Calculated properties

crystal	symmetry	system	functional	remark	result
CaYCu2Ge2	P-3m1, No. 164	-	DFT (r2SCAN)	-	density of states within about 0.4 eV of the Fermi level 0.468 states/eV per atom
potassium dititanate	C2/m	(010) facet, t$_{film}$ = 5.7 Å	hybrid DFT (HSE06)	-	mean distance to the nearest neighbour 1.973 Å; distance between the film's outermost nuclei 4.715 Å; shortest distance between two atoms 1.687 Å
GeSi$_{4}$C$_{4}$Sn	Cm	Al$_{Ge}$ defect, 1 of 5 replaced	r2SCAN+SOC	-	density of states within about 0.4 eV of the Fermi level 0.086 states/eV per atom
Al$_{3}$PdHf$_{2}$	P6$_{3}$/mmc	V$_{Hf}^{0}$ defect, 36-site supercell, all Δμ = 0 relative to the elemental phases	DFT (PBEsol)	-	formation energy 2.6 eV
Nb$_{9}$TeSe$_{5}$	Fmm2	-	r2SCAN+D3(BJ)	doubtful: the average over energy may be far from the value at the Fermi level itself, and can even change the other way	density of states within about 0.4 eV of the Fermi level 0.499 states/eV per atom
Pt$_{12}$ScMg$_{3}$	P4/mmm	Sc$_{Mg}^{0}$ defect (site 2 of 2), 32-site supercell, all Δμ = 0 relative to the elemental phases	DFT (r2SCAN)	-	formation energy -2.0 eV
titanium orthosilicate	P2$_{1}$/c	(010) facet, t$_{film}$ = 8.8 Å	LDA+U	-	electron affinity 5.4 eV
MnMgLi$_{2}$F$_{6}$	R3	-	r2SCAN+rVV10	-	largest spin moment on one atom 4.389 μB
TiCsSeS$_{2}$	P-1	(100) facet, t$_{film}$ = 21.5 Å	HSEsol+SOC	-	computed smallest direct gap 1.794 eV
PtTa$_{5}$	C2/m	-	r2SCAN+SOC	-	computed band gap 0.0 eV
SnAl$_{2}$ZnN$_{4}$	Pm	V$_{Sn}^{0}$ defect, 32 atoms/cell	r2SCAN+D3(BJ)-ATM	-	net spin moment of the cell 4 μB; largest spin moment on one atom 0.880 μB
SnNi$_{2}$Sb	P-6m2	V$_{Sb}^{0}$ defect, 32-site supercell, all Δμ = 0 relative to the elemental phases	AM05	doubtful: it includes the strain energy of another functional's geometry	formation energy 3.2 eV
monoclinic wolframite scandium orthoniobate	-	-	DFT (r2SCAN)	-	lattice constant a 4.828 Å; lattice constant b 5.694 Å; lattice constant c 5.101 Å
SnCuCa	P-62m	(10-10) facet, t$_{film}$ = 19.1 Å	PET-OMAD-S (machine-learned potential)	-	surface energy 0.8 J/m²
GeSi$_{3}$C$_{3}$Sn	C2	P$_{C}$ defect (site 4 of 4), 1 of 12 replaced	DFT (PBEsol)	-	substitution energy -0.8 eV
Cd$_{2}$Ge$_{2}$PAs$_{3}$	C2	-	DFT (r2SCAN)	-	density 5.291 g/cm³; mean distance to the nearest neighbour 2.439 Å; lattice constant a 12.60 Å; lattice constant b 5.947 Å; lattice constant c 5.907 Å; β of the conventional cell 117.4 °